Relaxed structures from a DFT study of the ligand transfer F* + CH3COOH → CH3COO* + HF, which hands CH3COO to a top Zr atom (originally bonded to 6 F) on β-ZrF4(100)

They can include metastable forms and reference structures, such as a clean host or a free molecule. Learned potentials proposed many of the starting structures, and made any amorphous part.

A slab (C2F128H4O2Zr32), relaxed in r2SCAN+rVV10 with the first 54 atoms held:
168
Lattice="12.5928 0 0 3.1541 12.1914 0 0 0 27.5" pbc="T T F"
F 8.293 0.229 6.013
F 3.203 1.425 6
F 3.574 6.325 6.014
F 11.076 7.521 6
F 10.513 4.226 6.603
F 6.764 6.041 6.618
F 5.794 10.322 6.603
F 14.638 12.137 6.617
F 1.495 4.386 6.896
F 9.369 10.482 6.896
F 5.878 0.895 7.079
F 13.751 6.991 7.079
F 4.005 3.724 7.285
F 11.879 9.819 7.285
Zr 4.113 1.719 7.613
Zr 2.83 5.574 7.57
Zr 11.987 7.815 7.613
Zr 10.704 11.67 7.57
F 10.845 2.102 8.087
F 6.126 8.197 8.087
F 8.74 5.354 8.188
F 4.021 11.45 8.188
F 11.486 5.972 8.32
F 6.767 12.068 8.32
F 4.787 5.819 8.4
F 12.66 11.915 8.4
Zr 11.532 0.152 8.48
Zr 10.416 4.125 8.471
Zr 6.812 6.248 8.48
Zr 5.697 10.221 8.471
F 7.436 0.999 9.049
F 2.662 2.151 9
F 2.717 7.094 9.049
F 10.536 8.247 9.001
F 0.376 1.393 9.327
F 5.309 2.244 9.284
F 8.855 3.015 9.265
F 12.305 3.808 9.312
F 6.688 4.335 9.289
F 8.249 7.488 9.327
F 13.182 8.34 9.285
F 4.135 9.111 9.265
F 7.586 9.904 9.312
F 14.561 10.431 9.289
F 2.225 4.56 9.396
F 10.1 10.656 9.396
F 10.72 0.757 10.428
Zr 7.088 2.545 10.386
Zr 1.327 2.974 10.4
F 10.132 5.055 10.414
F 6.001 6.853 10.428
Zr 2.369 8.641 10.386
Zr 9.201 9.069 10.4
F 5.413 11.15 10.414
F 1.833 1.195 11.442
F 14.083 7.047 11.436
F 9.7 7.284 11.45
F 6.219 0.96 11.461
F 8.643 1.647 11.488
F 3.092 3.346 11.504
F 8.027 4.056 11.459
F 13.401 4.644 11.543
F 3.92 7.737 11.486
F 10.964 9.426 11.495
F 3.308 10.153 11.46
F 8.663 10.744 11.534
F 12.279 2.464 11.564
F 5.621 3.478 11.555
F 7.56 8.558 11.561
F 13.498 9.57 11.559
Zr 9.38 5.387 12.346
Zr 4.659 11.49 12.343
F 12.209 0.101 12.365
Zr 10.606 1.464 12.366
F 10.287 3.485 12.397
F 7.493 6.195 12.368
Zr 5.886 7.564 12.366
F 5.57 9.587 12.383
F 12.962 11.781 12.744
F 5.099 5.683 12.761
F 11.391 5.682 12.774
F 6.664 11.781 12.772
F 12.476 7.884 13.147
F 10.56 11.26 13.105
F 4.617 1.785 13.165
Zr 4.307 3.816 13.177
F 2.696 5.185 13.154
Zr 13.407 5.997 13.152
Zr 12.172 9.914 13.176
Zr 8.675 12.071 13.161
F 1.5 0.678 13.951
F 6.903 1.195 14.036
F 9.279 1.77 13.977
F 13.078 4.053 14.029
F 8.604 4.321 14.023
F 9.382 6.742 13.965
F 2.182 7.38 13.96
F 4.576 7.895 13.97
F 8.377 10.139 14.038
F 3.899 10.44 14.019
F 11.793 1.874 14.083
F 2.674 2.853 14.053
F 6.236 3.612 14.068
F 7.089 7.973 14.07
F 10.545 8.926 14.064
F 14.084 9.762 14.081
F 4.806 0.169 15.097
Zr 0.971 2.336 15.134
Zr 7.817 2.697 15.132
F 4.207 4.61 15.117
F 12.753 6.293 15.097
Zr 8.849 8.392 15.139
Zr 3.101 8.837 15.131
F 12.016 10.725 15.106
F 9.622 3.191 16.065
F 4.881 9.258 16.109
F 0.227 0.657 16.195
F 2.595 1.484 16.222
F 6.051 2.183 16.213
F 1.899 3.941 16.224
F 8.045 6.755 16.188
F 3.512 7.03 16.179
F 10.468 7.515 16.235
F 13.934 8.318 16.226
F 8.286 0.953 16.286
F 9.756 9.964 16.261
F 12.207 3.042 16.497
F 7.405 4.202 16.54
F 7.445 9.148 16.473
F 2.683 10.354 16.497
Zr 4.47 1.093 17.034
Zr 3.361 5.14 17.043
Zr 12.375 7.209 17.04
F 11.51 5.327 17.125
Zr 11.214 11.205 17.067
F 5.412 5.699 17.241
F 6.658 11.459 17.195
F 4.095 3.186 17.342
F 13.272 11.535 17.295
F 14.11 6.077 17.439
F 11.93 9.246 17.362
F 9.343 12.129 17.381
Zr 10.621 3.577 17.898
Zr 7.342 5.731 17.921
Zr 15.224 11.928 17.889
Zr 5.987 9.534 17.954
F 11.011 1.51 18.068
F 9.312 5.363 18.191
F 4.395 10.904 18.258
F 7.105 7.647 18.469
F 8.964 2.946 18.642
F 4.626 8.321 18.552
F 4.34 1.122 18.918
O 0.813 1.174 18.893
F 3.433 5.147 18.926
F 12.177 7.16 18.91
F 11.235 11.263 18.943
F 11.713 3.772 19.447
F 6.855 4.956 19.559
F 6.79 10.117 19.561
F 14.714 11.4 19.679
H 2.85 2.494 19.925
H 1.462 3.579 20.044
C 0.972 1.548 20.075
C 1.894 2.649 20.421
H 12.337 0.282 20.749
O 0.336 1.002 21.071
H 2.024 2.724 21.496

A slab (C2F128H4O2Zr32), relaxed in r2SCAN+rVV10 with the first 54 atoms held:
168
Lattice="12.5928 0 0 3.1541 12.1914 0 0 0 27.5" pbc="T T F"
F 8.293 0.229 6.013
F 3.203 1.425 6
F 3.574 6.325 6.014
F 11.076 7.521 6
F 10.513 4.226 6.603
F 6.764 6.041 6.618
F 5.794 10.322 6.603
F 14.638 12.137 6.617
F 1.495 4.386 6.896
F 9.369 10.482 6.896
F 5.878 0.895 7.079
F 13.751 6.991 7.079
F 4.005 3.724 7.285
F 11.879 9.819 7.285
Zr 4.113 1.719 7.613
Zr 2.83 5.574 7.57
Zr 11.987 7.815 7.613
Zr 10.704 11.67 7.57
F 10.845 2.102 8.087
F 6.126 8.197 8.087
F 8.74 5.354 8.188
F 4.021 11.45 8.188
F 11.486 5.972 8.32
F 6.767 12.068 8.32
F 4.787 5.819 8.4
F 12.66 11.915 8.4
Zr 11.532 0.152 8.48
Zr 10.416 4.125 8.471
Zr 6.812 6.248 8.48
Zr 5.697 10.221 8.471
F 7.436 0.999 9.049
F 2.662 2.151 9
F 2.717 7.094 9.049
F 10.536 8.247 9.001
F 0.376 1.393 9.327
F 5.309 2.244 9.284
F 8.855 3.015 9.265
F 12.305 3.808 9.312
F 6.688 4.335 9.289
F 8.249 7.488 9.327
F 13.182 8.34 9.285
F 4.135 9.111 9.265
F 7.586 9.904 9.312
F 14.561 10.431 9.289
F 2.225 4.56 9.396
F 10.1 10.656 9.396
F 10.72 0.757 10.428
Zr 7.088 2.545 10.386
Zr 1.327 2.974 10.4
F 10.132 5.055 10.414
F 6.001 6.853 10.428
Zr 2.369 8.641 10.386
Zr 9.201 9.069 10.4
F 5.413 11.15 10.414
F 6.198 0.955 11.442
F 14.094 7.048 11.444
F 9.714 7.289 11.443
F 1.83 1.193 11.461
F 8.639 1.644 11.49
F 3.097 3.333 11.489
F 8.028 4.058 11.457
F 13.393 4.638 11.546
F 3.922 7.74 11.484
F 10.956 9.444 11.506
F 13.489 9.582 11.538
F 3.309 10.153 11.458
F 8.67 10.747 11.534
F 12.282 2.46 11.568
F 5.622 3.463 11.566
F 7.569 8.554 11.565
Zr 9.384 5.394 12.336
Zr 4.663 11.485 12.349
F 12.211 0.096 12.37
Zr 10.612 1.465 12.37
F 10.29 3.486 12.386
F 7.498 6.199 12.362
Zr 5.884 7.56 12.367
F 5.578 9.582 12.372
F 5.095 5.679 12.745
F 12.958 11.784 12.747
F 11.388 5.675 12.77
F 6.667 11.78 12.802
F 2.696 5.185 13.11
F 12.478 7.88 13.11
F 4.6 1.785 13.196
Zr 4.29 3.815 13.174
Zr 13.401 5.987 13.161
Zr 12.184 9.909 13.166
F 10.561 11.263 13.155
Zr 8.687 12.082 13.157
F 6.924 1.283 13.928
F 1.485 0.641 14.001
F 9.312 1.796 13.978
F 2.636 2.852 14.04
F 8.609 4.348 14.008
F 9.392 6.764 13.957
F 2.165 7.336 14.01
F 4.564 7.881 13.965
F 14.091 9.732 14.042
F 8.374 10.11 14
F 3.913 10.416 14.002
F 11.818 1.852 14.101
F 6.212 3.669 14.077
F 13.094 4.071 14.072
F 7.078 7.959 14.077
F 10.584 8.926 14.097
F 4.949 0.143 15.119
Zr 7.816 2.736 15.1
F 4.15 4.624 15.106
F 12.675 6.326 15.088
Zr 8.848 8.406 15.125
Zr 3.104 8.835 15.137
F 12.057 10.735 15.113
Zr 0.972 2.303 15.174
F 9.583 3.216 16.084
F 4.892 9.233 16.12
F 8.234 0.958 16.185
F 2.689 1.472 16.188
F 6.06 2.199 16.186
F 8.059 6.759 16.184
F 3.501 7.052 16.218
F 13.913 8.337 16.221
F 9.752 10.05 16.215
F 1.9 3.865 16.296
F 10.437 7.574 16.289
F 0.31 0.711 16.418
F 12.151 3.101 16.439
F 15.281 10.4 16.393
F 7.367 4.222 16.515
F 7.467 9.149 16.469
Zr 3.349 5.14 17.048
Zr 12.366 7.23 17.026
Zr 11.231 11.247 17.008
Zr 4.523 1.12 17.061
F 11.476 5.39 17.191
F 5.393 5.721 17.198
F 6.786 11.459 17.168
F 13.247 11.767 17.2
F 11.922 9.306 17.346
F 4.139 3.226 17.372
F 14.081 6.056 17.372
F 9.424 12.179 17.486
Zr 10.65 3.546 17.93
Zr 7.313 5.741 17.896
Zr 6.011 9.599 17.941
Zr 15.168 11.804 18.01
F 4.512 11.079 18.139
F 11.298 1.565 18.209
F 9.247 5.269 18.207
F 7.031 7.655 18.44
F 9.029 2.767 18.609
F 4.593 8.507 18.642
F 4.331 1.147 18.927
F 3.437 5.288 18.924
F 12.358 7.304 18.918
O 14.38 10.007 18.879
F 11.386 11.274 18.943
F 11.596 3.987 19.505
F 6.796 4.959 19.524
F 6.893 10.117 19.528
F 15.478 12.144 19.851
H 2.455 7.659 19.976
C 14.023 9.493 19.964
H 12.378 10.437 19.965
O 12.904 9.815 20.527
C 2.251 8.483 20.66
H 3.219 8.928 20.895
H 14.348 8.121 21.553

A slab (C2F127H3O2Zr32), relaxed in r2SCAN+rVV10 with the first 54 atoms held:
166
Lattice="12.5928 0 0 3.1541 12.1914 0 0 0 27.5" pbc="T T F"
F 8.293 0.229 6.013
F 3.203 1.425 6
F 3.574 6.325 6.014
F 11.076 7.521 6
F 10.513 4.226 6.603
F 6.764 6.041 6.618
F 5.794 10.322 6.603
F 14.638 12.137 6.617
F 1.495 4.386 6.896
F 9.369 10.482 6.896
F 5.878 0.895 7.079
F 13.751 6.991 7.079
F 4.005 3.724 7.285
F 11.879 9.819 7.285
Zr 4.113 1.719 7.613
Zr 2.83 5.574 7.57
Zr 11.987 7.815 7.613
Zr 10.704 11.67 7.57
F 10.845 2.102 8.087
F 6.126 8.197 8.087
F 8.74 5.354 8.188
F 4.021 11.45 8.188
F 11.486 5.972 8.32
F 6.767 12.068 8.32
F 4.787 5.819 8.4
F 12.66 11.915 8.4
Zr 11.532 0.152 8.48
Zr 10.416 4.125 8.471
Zr 6.812 6.248 8.48
Zr 5.697 10.221 8.471
F 7.436 0.999 9.049
F 2.662 2.151 9
F 2.717 7.094 9.049
F 10.536 8.247 9.001
F 0.376 1.393 9.327
F 5.309 2.244 9.284
F 8.855 3.015 9.265
F 12.305 3.808 9.312
F 6.688 4.335 9.289
F 8.249 7.488 9.327
F 13.182 8.34 9.285
F 4.135 9.111 9.265
F 7.586 9.904 9.312
F 14.561 10.431 9.289
F 2.225 4.56 9.396
F 10.1 10.656 9.396
F 10.72 0.757 10.428
Zr 7.088 2.545 10.386
Zr 1.327 2.974 10.4
F 10.132 5.055 10.414
F 6.001 6.853 10.428
Zr 2.369 8.641 10.386
Zr 9.201 9.069 10.4
F 5.413 11.15 10.414
F 14.049 7.053 11.421
F 10.988 9.443 11.445
F 6.206 0.963 11.454
F 1.835 1.195 11.46
F 8.642 1.654 11.481
F 3.1 3.357 11.487
F 8.033 4.06 11.45
F 9.712 7.293 11.458
F 3.923 7.73 11.498
F 13.49 9.58 11.521
F 3.311 10.136 11.487
F 8.662 10.744 11.533
F 12.283 2.453 11.571
F 5.623 3.475 11.56
F 13.411 4.627 11.561
F 7.572 8.548 11.571
Zr 9.387 5.393 12.332
F 12.215 0.086 12.363
Zr 10.612 1.467 12.361
F 10.302 3.493 12.397
F 7.493 6.191 12.368
Zr 5.888 7.556 12.38
F 5.584 9.576 12.366
Zr 4.663 11.48 12.351
F 12.953 11.799 12.705
F 5.082 5.681 12.777
F 11.393 5.704 12.77
F 6.661 11.784 12.783
Zr 12.188 9.927 13.13
F 10.567 11.295 13.076
F 4.599 1.785 13.171
Zr 4.282 3.807 13.173
F 2.682 5.178 13.196
Zr 13.4 5.996 13.185
F 12.488 7.905 13.208
Zr 8.678 12.082 13.156
F 2.226 7.443 13.809
F 9.269 1.786 13.95
F 10.48 8.955 13.882
F 1.479 0.635 13.988
F 6.884 1.231 14.022
F 2.614 2.829 14.006
F 13.032 3.999 14.029
F 8.599 4.34 13.988
F 9.385 6.716 13.988
F 4.623 7.893 14.021
F 14.147 9.851 13.97
F 8.357 10.174 14.024
F 11.772 1.798 14.116
F 6.223 3.639 14.051
F 7.136 7.96 14.088
F 4.008 10.4 14.076
F 12.01 10.694 15.048
F 4.832 0.201 15.121
Zr 0.944 2.302 15.144
Zr 7.824 2.739 15.091
F 4.158 4.512 15.138
F 12.893 6.234 15.124
Zr 8.936 8.426 15.083
Zr 3.036 8.827 15.091
F 9.599 3.233 16.033
F 13.795 8.374 15.972
F 3.312 6.946 16.113
F 10.649 7.616 16.076
F 8.239 1.009 16.221
F 2.666 1.523 16.185
F 6.062 2.282 16.236
F 9.775 10.021 16.177
F 1.862 3.882 16.251
F 8.171 6.937 16.347
F 0.325 0.631 16.357
F 7.4 4.31 16.446
F 4.798 8.935 16.353
F 7.468 9.29 16.371
F 2.727 10.361 16.418
F 12.16 3.012 16.486
Zr 4.514 1.19 17.027
Zr 3.297 5.118 17.044
Zr 11.236 11.27 17.008
F 11.499 5.356 17.116
F 5.367 5.661 17.098
F 13.255 11.689 17.081
Zr 12.425 7.268 17.208
F 6.576 11.533 17.16
F 11.886 9.365 17.374
F 9.331 12.15 17.362
F 4.089 3.219 17.45
F 14.02 5.97 17.525
Zr 7.275 5.773 17.841
Zr 6.09 9.698 17.807
Zr 10.616 3.584 17.9
Zr 15.166 11.848 17.973
F 11.043 1.513 18.151
F 9.214 5.351 18.166
F 6.534 7.68 18.272
F 4.355 10.515 18.345
F 8.921 2.921 18.549
O 13.914 8.347 18.538
F 11.442 7.244 18.832
F 4.346 1.068 18.893
F 3.528 5.373 18.897
F 11.324 11.429 18.891
O 14.361 10.414 19.19
F 0.494 0.533 19.267
C 13.789 9.27 19.37
F 11.578 3.929 19.487
F 6.946 9.963 19.464
F 6.809 5.179 19.555
H 12.013 9.591 20.425
C 12.983 9.122 20.612
H 12.826 8.075 20.851
H 13.453 9.664 21.43

A slab (C2F128H4O2Zr32), relaxed in r2SCAN+rVV10 with the first 54 atoms held:
168
Lattice="12.5928 0 0 3.1541 12.1914 0 0 0 27.5" pbc="T T F"
F 8.293 0.229 6.013
F 3.203 1.425 6
F 3.574 6.325 6.014
F 11.076 7.521 6
F 10.513 4.226 6.603
F 6.764 6.041 6.618
F 5.794 10.322 6.603
F 14.638 12.137 6.617
F 1.495 4.386 6.896
F 9.369 10.482 6.896
F 5.878 0.895 7.079
F 13.751 6.991 7.079
F 4.005 3.724 7.285
F 11.879 9.819 7.285
Zr 4.113 1.719 7.613
Zr 2.83 5.574 7.57
Zr 11.987 7.815 7.613
Zr 10.704 11.67 7.57
F 10.845 2.102 8.087
F 6.126 8.197 8.087
F 8.74 5.354 8.188
F 4.021 11.45 8.188
F 11.486 5.972 8.32
F 6.767 12.068 8.32
F 4.787 5.819 8.4
F 12.66 11.915 8.4
Zr 11.532 0.152 8.48
Zr 10.416 4.125 8.471
Zr 6.812 6.248 8.48
Zr 5.697 10.221 8.471
F 7.436 0.999 9.049
F 2.662 2.151 9
F 2.717 7.094 9.049
F 10.536 8.247 9.001
F 0.376 1.393 9.327
F 5.309 2.244 9.284
F 8.855 3.015 9.265
F 12.305 3.808 9.312
F 6.688 4.335 9.289
F 8.249 7.488 9.327
F 13.182 8.34 9.285
F 4.135 9.111 9.265
F 7.586 9.904 9.312
F 14.561 10.431 9.289
F 2.225 4.56 9.396
F 10.1 10.656 9.396
F 10.72 0.757 10.428
Zr 7.088 2.545 10.386
Zr 1.327 2.974 10.4
F 10.132 5.055 10.414
F 6.001 6.853 10.428
Zr 2.369 8.641 10.386
Zr 9.201 9.069 10.4
F 5.413 11.15 10.414
F 6.204 0.957 11.445
F 14.09 7.048 11.444
F 9.712 7.287 11.444
F 1.83 1.194 11.461
F 8.641 1.646 11.49
F 3.095 3.336 11.491
F 8.029 4.057 11.456
F 13.393 4.638 11.545
F 3.92 7.738 11.486
F 10.956 9.441 11.502
F 13.488 9.579 11.537
F 3.308 10.152 11.461
F 8.667 10.748 11.534
F 12.283 2.459 11.57
F 5.623 3.468 11.563
F 7.571 8.552 11.566
Zr 9.383 5.391 12.337
Zr 4.664 11.486 12.348
F 12.211 0.095 12.372
Zr 10.611 1.464 12.37
F 10.291 3.486 12.39
F 7.496 6.195 12.363
Zr 5.884 7.559 12.366
F 5.579 9.581 12.364
F 5.093 5.68 12.75
F 12.958 11.784 12.741
F 11.388 5.677 12.772
F 6.663 11.78 12.797
F 2.693 5.182 13.119
F 12.48 7.881 13.125
F 10.56 11.264 13.144
F 4.601 1.786 13.182
Zr 4.292 3.814 13.175
Zr 13.4 5.987 13.161
Zr 12.182 9.911 13.167
Zr 8.684 12.081 13.158
F 1.481 0.643 14.003
F 6.916 1.265 13.953
F 9.304 1.789 13.977
F 2.639 2.849 14.043
F 8.607 4.342 14.01
F 9.389 6.756 13.957
F 2.17 7.341 14
F 4.572 7.886 13.97
F 14.102 9.737 14.03
F 8.371 10.121 14.007
F 3.933 10.414 14.007
F 11.811 1.845 14.108
F 6.216 3.659 14.074
F 13.088 4.063 14.065
F 7.082 7.963 14.074
F 10.569 8.926 14.075
F 4.907 0.158 15.11
Zr 7.819 2.728 15.108
F 4.157 4.617 15.108
F 12.697 6.317 15.095
Zr 8.853 8.405 15.119
Zr 3.099 8.838 15.128
F 12.057 10.719 15.103
Zr 0.968 2.307 15.173
F 9.591 3.214 16.08
F 8.241 0.961 16.209
F 2.675 1.48 16.194
F 6.054 2.211 16.189
F 8.06 6.77 16.186
F 3.497 7.048 16.211
F 13.924 8.34 16.223
F 4.878 9.21 16.152
F 9.746 10.022 16.221
F 1.898 3.876 16.288
F 10.449 7.558 16.265
F 0.314 0.713 16.434
F 12.156 3.1 16.446
F 15.284 10.42 16.362
F 7.378 4.221 16.522
F 7.455 9.163 16.455
Zr 3.35 5.144 17.045
Zr 12.37 7.232 17.031
Zr 11.216 11.236 17.028
Zr 4.515 1.132 17.053
F 11.483 5.386 17.196
F 5.402 5.721 17.179
F 6.76 11.457 17.167
F 13.24 11.717 17.235
F 11.923 9.289 17.335
F 4.131 3.229 17.381
F 14.086 6.063 17.389
F 9.382 12.174 17.438
Zr 10.645 3.552 17.931
Zr 7.315 5.747 17.892
Zr 6.027 9.615 17.926
Zr 15.158 11.806 18.006
F 4.504 11.047 18.149
F 11.253 1.559 18.188
F 9.252 5.294 18.206
F 7.012 7.671 18.416
F 9.009 2.806 18.611
F 4.594 8.483 18.682
F 4.317 1.137 18.919
F 3.475 5.325 18.914
F 12.337 7.303 18.924
O 14.491 9.967 18.875
F 11.289 11.266 18.92
F 11.595 3.969 19.51
F 6.797 5.012 19.541
F 6.896 10.11 19.523
H 3.34 8.351 19.635
F 15.488 12.174 19.838
C 14.337 9.318 19.936
O 2.573 8.386 20.27
H 12.322 9.82 20.312
C 13.222 9.574 20.868
H 13.072 8.727 21.53
H 13.495 10.455 21.458

A slab (C2F128H4O2Zr32), relaxed in r2SCAN+rVV10 with the first 54 atoms held:
168
Lattice="12.5928 0 0 3.1541 12.1914 0 0 0 27.5" pbc="T T F"
F 8.293 0.229 6.013
F 3.203 1.425 6
F 3.574 6.325 6.014
F 11.076 7.521 6
F 10.513 4.226 6.603
F 6.764 6.041 6.618
F 5.794 10.322 6.603
F 14.638 12.137 6.617
F 1.495 4.386 6.896
F 9.369 10.482 6.896
F 5.878 0.895 7.079
F 13.751 6.991 7.079
F 4.005 3.724 7.285
F 11.879 9.819 7.285
Zr 4.113 1.719 7.613
Zr 2.83 5.574 7.57
Zr 11.987 7.815 7.613
Zr 10.704 11.67 7.57
F 10.845 2.102 8.087
F 6.126 8.197 8.087
F 8.74 5.354 8.188
F 4.021 11.45 8.188
F 11.486 5.972 8.32
F 6.767 12.068 8.32
F 4.787 5.819 8.4
F 12.66 11.915 8.4
Zr 11.532 0.152 8.48
Zr 10.416 4.125 8.471
Zr 6.812 6.248 8.48
Zr 5.697 10.221 8.471
F 7.436 0.999 9.049
F 2.662 2.151 9
F 2.717 7.094 9.049
F 10.536 8.247 9.001
F 0.376 1.393 9.327
F 5.309 2.244 9.284
F 8.855 3.015 9.265
F 12.305 3.808 9.312
F 6.688 4.335 9.289
F 8.249 7.488 9.327
F 13.182 8.34 9.285
F 4.135 9.111 9.265
F 7.586 9.904 9.312
F 14.561 10.431 9.289
F 2.225 4.56 9.396
F 10.1 10.656 9.396
F 10.72 0.757 10.428
Zr 7.088 2.545 10.386
Zr 1.327 2.974 10.4
F 10.132 5.055 10.414
F 6.001 6.853 10.428
Zr 2.369 8.641 10.386
Zr 9.201 9.069 10.4
F 5.413 11.15 10.414
F 14.081 7.046 11.437
F 9.708 7.286 11.446
F 6.213 0.957 11.45
F 1.831 1.195 11.456
F 8.643 1.646 11.49
F 3.092 3.343 11.498
F 8.03 4.054 11.457
F 13.394 4.642 11.539
F 3.917 7.736 11.485
F 10.961 9.437 11.497
F 13.492 9.571 11.549
F 3.308 10.153 11.46
F 8.665 10.745 11.536
F 12.283 2.46 11.571
F 5.624 3.475 11.56
F 7.567 8.553 11.564
Zr 9.38 5.388 12.342
Zr 4.662 11.487 12.346
F 12.211 0.097 12.37
Zr 10.609 1.462 12.37
F 10.291 3.484 12.396
F 7.493 6.192 12.362
Zr 5.883 7.561 12.364
F 5.575 9.583 12.368
F 12.959 11.781 12.742
F 5.093 5.682 12.752
F 11.389 5.679 12.775
F 6.662 11.782 12.787
F 2.692 5.181 13.135
F 12.473 7.882 13.143
F 10.559 11.266 13.132
F 4.608 1.787 13.163
Zr 4.302 3.816 13.177
Zr 13.404 5.992 13.15
Zr 12.175 9.913 13.174
Zr 8.679 12.08 13.16
F 1.488 0.656 13.99
F 6.911 1.241 13.986
F 9.296 1.775 13.978
F 13.083 4.047 14.036
F 8.605 4.326 14.016
F 9.379 6.747 13.956
F 2.177 7.364 13.968
F 4.573 7.889 13.968
F 14.092 9.753 14.05
F 8.362 10.135 14.024
F 3.921 10.424 14.01
F 11.804 1.845 14.107
F 2.661 2.848 14.05
F 6.222 3.637 14.079
F 7.08 7.963 14.069
F 10.542 8.932 14.055
F 4.87 0.18 15.101
Zr 7.822 2.709 15.124
F 4.179 4.622 15.11
F 12.743 6.296 15.093
Zr 8.843 8.4 15.121
Zr 3.095 8.837 15.126
F 12.034 10.708 15.115
Zr 0.972 2.325 15.151
F 9.607 3.188 16.074
F 4.87 9.218 16.137
F 8.264 0.94 16.247
F 2.637 1.501 16.223
F 6.064 2.202 16.214
F 1.896 3.928 16.246
F 8.059 6.762 16.188
F 3.491 7.038 16.197
F 10.46 7.542 16.22
F 13.924 8.329 16.22
F 9.736 9.992 16.243
F 0.294 0.688 16.368
F 15.275 10.405 16.397
F 12.192 3.075 16.466
F 7.4 4.215 16.531
F 7.441 9.145 16.454
Zr 3.353 5.148 17.046
Zr 12.36 7.215 17.021
Zr 4.497 1.124 17.053
F 11.469 5.352 17.097
Zr 11.197 11.207 17.061
F 5.407 5.718 17.196
F 6.745 11.462 17.152
F 11.919 9.254 17.348
F 13.239 11.606 17.309
F 4.118 3.229 17.368
F 14.085 6.081 17.442
F 9.363 12.158 17.428
Zr 10.639 3.578 17.912
Zr 7.326 5.743 17.903
Zr 6.009 9.599 17.937
Zr 15.174 11.856 17.949
F 11.138 1.534 18.095
F 4.495 11.068 18.136
F 9.281 5.338 18.205
F 7.022 7.659 18.438
F 9.002 2.883 18.642
F 4.587 8.52 18.675
F 4.306 1.139 18.919
F 3.466 5.295 18.923
F 12.129 7.177 18.897
F 11.247 11.228 18.944
O 14.639 10.078 19.06
F 11.695 3.905 19.444
F 6.82 4.97 19.538
F 6.873 10.145 19.524
F 12.541 0.263 19.735
H 2.543 7.502 19.777
C 15.041 9.563 20.135
H 13.603 8.056 20.429
C 14.684 8.18 20.502
H 3.317 11.142 20.665
O 3.177 10.215 20.986
H 2.448 7.937 21.498
